r2SCAN meta-GGA predicts that ScAgCuCd [F-43m] has a lowest optical-branch frequency at the BZ center (negative for an imaginary mode) of 97.43 cm⁻¹.

PET-OMAD-S+D3(BJ) (machine-learned potential) predicts that InSbSe [Pm] has a mean atomic volume of 30.2 Å3/atom.

r2SCAN meta-GGA gives Hf2TiMnAl3 [P6mm] (remark: doubtful) an enthalpy of formation of -0.35 eV per atom.

DFT (PBEsol) gives Zn3Ga2O6 [R3m] a single-crystal elastic constant C13 of 111.2 GPa, a single-crystal elastic constant C33 of 282.8 GPa, a single-crystal elastic constant C44 of 46.96 GPa, a polycrystalline Poisson's ratio ν (Hill average) of 0.368, an isotropic aggregate VP of 6.311 km/s and a vt (polycrystal) of 2.885 km/s.

HSE06 hybrid DFT gives YLa2Ga3 [P4/mmm] (remark: without LO-TO splitting) a highest phonon wavenumber at q = 0 (without LO–TO splitting) of 158 cm⁻¹.

MS-PBEl predicts that Ru4GeSi [P4/mmm] has an average DOS within approximately ±0.2 eV of the Fermi level of 1.278 states/eV per atom.

HSE06 hybrid DFT gives HfZrCo2Zn [Imm2] an average DOS within approximately ±0.2 eV of the Fermi level of 0.530 states/eV per atom, an isotropic shear modulus μ (Hill approximation) of 40.42 GPa, a Hill-averaged Young's modulus of 111.7 GPa, a polycrystalline Poisson's ratio ν (Hill average) of 0.381, an isotropic aggregate VP of 4.643 km/s and a vt (polycrystal) of 2.033 km/s.

revTPSS predicts that Co3Ni [Pm-3m] (pressurized to 6 GPa) (remark: doubtful) has a mean Fermi speed of 3.140 10⁵ m/s.

DFT-LDA gives CuPtSb [F-43m] (remark: without LO-TO splitting) a highest phonon wavenumber at q = 0 (without LO–TO splitting) of 183 cm⁻¹.

HSE06 hybrid DFT gives Hf3TiPd2 [P4mm] (-2.4% (001) biaxial strain) a mean atomic volume of 18.4 Å3/atom.

PET-OMAD-S (machine-learned potential) gives Cs2ZrBr5Cl [Cm] an isotropic shear modulus μ (Hill approximation) of 5.57 GPa, a Hill-averaged Young's modulus of 14.36 GPa, a maximum zone-centre vibrational frequency of the computational cell of 291.1 cm⁻¹, a mixing enthalpy with respect to P-3m1 Cs2ZrCl6 and P-3m1 Cs2ZrBr6 of 1.563 meV per atom, a polycrystalline Poisson's ratio ν (Hill average) of 0.289 and an isotropic aggregate VP of 2.089 km/s.

r2SCAN meta-GGA gives Li2Ge [Cmcm] an enthalpy of formation of -0.33 eV per atom.